Simulation summary

| Compound | Symmetry | Case | Functional | Remark | Result |
|---|---|---|---|---|---|
| a-SiO₂ with one OH per six Si and one extra In atom | - | mean over cells' lowest sites | r2SCAN+rVV10 on r2SCAN geometries | not checked against measurements; the glass is a bond-switching model | (3+/2+) charge transition level above the VBM 0.27 eV; (2+/+) charge transition level above the VBM 0.37 eV; (+/0) charge transition level above the VBM 4.96 eV |
| thermal ALD process for WSi₂ with WBr₅ as the first precursor and Si₂H₆ as the second reactant on Si-terminated tetragonal WSi₂(112) | - | doses: 10 Pa for 2 s then 100 Pa for 10 s, with 5 s purges | a mean-field microkinetic model on optB88-vdW//rev-vdW-DF2 (worse than guessing on published processes) | this model missed its lab check; growth from the precursor alone may be false; some by-products' volatility is assumed; saturation is unsure, as dense layers rebuild the surface; no growth of WSi2; that may be false, as this functional puts deposition too far uphill; the outcome rests on a by-product's vapour pressure, which is very unsure | net growth per cycle (GPC) of Si at 200 °C 0.00 atoms/nm²; net growth per cycle (GPC) of W at 200 °C 0.00 atoms/nm² |
| atomic O adsorbed on bare Cu(110) | - | coverage 0.93 per nm² | vdW-DF2 | the same calculation in r2SCAN+rVV10 missed its lab check | adsorption energy, negative when adsorption is favourable -4.20 eV; Ead referenced to 0.5 O₂ -1.50 eV |
| amorphous InGaZnO₄ | - | O atom (bonded to 2 In, 1 Ga and 1 Zn; 2.87 Å from the defect) at interstitial H (charge +1; as a hydroxyl; nearest metals Zn at 2.2 Å, In at 2.6 Å, Ga at 2.7 Å, In at 2.8 Å and Ga at 2.9 Å) | DFT-r2SCAN | such values missed their lab check; a learned potential made the glass | ¹⁷O quadrupole coupling constant (C_Q) -1.76 MHz; electric field gradient asymmetry parameter 0.52 |
| gas-phase dissociative electron attachment e⁻ + AlPhCl → AlCl⁻ + Ph | - | - | ωB97M-V//ωB97X-D3(BJ) | not checked against measurements | thermochemical threshold at 0 K 1.73 eV |
| CNH₂* → CNH* + H* on Mo(111) | - | - | r2SCAN+rVV10//rev-vdW-DF2 | not checked against measurements | energy change of the surface reaction, each species adsorbed on its own -0.50 eV |
| CH₂CC adsorbed on the Al/Sc-terminated Al₃Sc(111) surface | - | - | rev-vdW-DF2 | - | net QTAIM charge on the adsorbate -1.72 e; change in work function due to adsorption of one adsorbate per 1.16 nm² -0.20 eV; top harmonic vibrational frequency of the adsorbed species 3001 cm⁻¹ |
| SnF4(001) | - | ligand transfer F* + BCl3 → Cl* + BFCl2, which hands Cl to a top Sn atom (originally bonded to 6 F), 1.65 nm² cell | r2SCAN+rVV10 | this method missed its lab check on barriers | intrinsic barrier from the adsorbed state 0.48 eV; relative energy of the transition state, with the separated reactants as zero 0.17 eV; reverse reaction barrier with the products still adsorbed 1.42 eV; highest overall barrier between any state and a later state, with the desorption step counted 0.48 eV |
| otherwise H-terminated Si(001)-(2×1) | - | reaction I* + H* → HI(g) (recombinative desorption) at the two atoms of one dimer (Ge-I and Ge-H), 2.36 nm² cell | r2SCAN+rVV10 | not checked against measurements | ΔE_rxn (separated products) 2.53 eV |
| C | Fd-3m | Gd on C's site | DFT-HSE06 | not converged with the cell's size; not checked against measurements | ZPL energy for electron capture by the 0 charge state 3.01 eV; Franck–Condon relaxation energy on electron trapping by the 0 charge state 0.38 eV; mean phonon energy Eph for capture of an electron by the 0 charge state 68 meV; classical electron capture barrier ΔEb (initial charge 0) 4.61 eV; luminescence band maximum for radiative capture of an electron by the defect with charge 0 2.64 eV; free-to-bound emission linewidth at room temperature (electron capture in charge state 0) 0.41 eV |
| Si₂ON₂ (disilicon dinitride oxide) | Cmc2₁, orthorhombic | Cd atom occupying a Si lattice site (Cd_Si) | DD-RSH-CAM | the carriers may be the host's own; a charge may not be stable; the host's gap may be too wide | (4+/2+) charge transition level above the VBM 0.94 eV; (4+/2+) charge transition level below the CBM 7.17 eV |
| bare W(110) | - | (tert-butylimido)tris(dimethylamido)tantalum adsorbed on a full inhibitor layer of aniline (bound by aniline → C6H6N* + ½ H2; 2.0 per nm²), 1.48 nm² cell | r2SCAN+rVV10 | not checked against measurements | non-dissociative adsorption energy (negative if bound) -1.15 eV |
| added oxygen atom in amorphous TaC | - | in one cell, at the most stable site, with nearby atoms Ta 2.02, Ta 2.09, Ta 2.10, Ta 2.10 Å away, without zero-point energy | DFT-r2SCAN | not checked against measurements; the glass itself settled at a site, which makes this unsure; a most stable site has a host atom moved to another place, and a lower one may have been missed; a learned potential made the glass | solution energy E_sol at the lowest-energy site (per atom, referenced to triplet O₂ gas) -3.63 eV |
| Ru/Si-terminated CsCl-structured RuSi(110) with adsorbed cyclo[C(CH₂CH₃)(SiH₂)CHCHCHCH] | - | - | rev-vdW-DF2 | - | maximum Si-H bond length within the adsorbate 1.72 Å |
| aqueous SiH₂(SiH₃)-SiH₃ + H₃O⁺ reaction (acid hydrolysis of the Si–Si bond in a cluster model of silicon) | - | 3 further explicit waters, etchant at 1 mol/L, direct path with no adduct | PBE0-D3(BJ)/SMD//B3LYP-D4 | this method missed its lab check; probably too high, as the hydronium must stay beside the bond | relative Gibbs energy of the pre-reactive complex (25 °C, separated reactants as zero) 33.4 kJ mol⁻¹; ΔG(separated reactants → TS, 25 °C) for concerted Si–O formation, Si–Si cleavage and 2 H transfers 174.5 kJ mol⁻¹; product-complex free energy at 25 °C, referenced to the free reactants -2.4 kJ mol⁻¹ |
| polar orthorhombic (Pca21) HfO₂ with Al on 6.25% of the cation sites and Nb on 6.25% of the cation sites | - | stress-free, one quasi-random Hf28Al2Nb2O64 cell, single domain, axis 1 the long one and 3 along the polarization as counted from fluorite | DFT (LDA) | not checked against measurements | piezoelectric coefficient e33 -1.58 C/m²; piezoelectric coefficient e31 -1.86 C/m²; piezoelectric coefficient e32 -1.56 C/m²; piezoelectric coefficient e15 -0.29 C/m²; piezoelectric coefficient e24 0.76 C/m² |